Calculated properties

crystal & space group & system & theory & remark & result & experiment \\
\hline
cubic PbZrO3 & Pm-3m & (211) surface & r2SCAN & perhaps lowered by a distortion & surface energy 0.9 J/m² & - \\
LuFeCo2 & R-3m, no. 166 & - & r2SCAN & - & net moment 1.2 μB per atom & - \\
AgMg2AlTe4 & I-42m, no. 121 & lithium atom occupying a magnesium lattice site & r²SCAN+rVV10, against HSE06's band edges & - & defect's deepest level, from the nearer band edge 0.41 eV; dopant acceptor level above the valence-band top 0.41 eV & - \\
Tb3Cu2Ge4 & C2/m, no. 12 & - & r2SCAN & - & shear modulus 61 GPa; Young's modulus 150 GPa & - \\
Rb6AlSb3 & P21/m, no. 11 & - & r2SCAN & - & electronic permittivity by r2SCAN 6.10 & - \\
AgPt2Se3 & P-3m1 & - & r2SCAN & - & bulk modulus 63 GPa & - \\
Rb3Se5 & P1, no. 1 & - & r²SCAN+rVV10 & - & shear modulus 5 GPa; Young's modulus 13 GPa & - \\
MgHgO2 & R-3m, no. 166 & - & B3LYP & - & theoretical band gap 3.7 eV & - \\
Sr2CeMnO6 & P21/c & - & r2SCAN & - & volume 13 Å³ per atom & - \\
Sc5HfC4 & C2/m, no. 12 & (201) surface & r²SCAN+rVV10 & - & surface energy 1.8 J/m² & - \\
Cd3Te2Se & I-4m2 & - & r²SCAN+rVV10 & - & energy of formation -0.6 eV per atom & - \\
Mg4PtAl3Cr4S16 & P2/m, no. 10 & - & HSE06 & - & net moment 0.0 μB per atom & - \\
Ba16FeSc7Mo8O48 & I4/mmm, no. 139 & - & r²SCANh & - & energy of formation -3.0 eV per atom & - \\
trirutile Ta2VO6 & - & - & r²SCAN+U & - & shear modulus 93 GPa; Young's modulus 243 GPa & - \\
defect chalcopyrite mercury gallium selenide & - & - & G0W0@r²SCAN & - & theoretical band gap by G0W0 2.13 eV & band gap 1.95 eV (300 K, unpolarized, optical absorption) \\
Zr15RuO32 & P1, no. 1 & - & r2SCAN & - & shear modulus 112 GPa; Young's modulus 288 GPa & - \\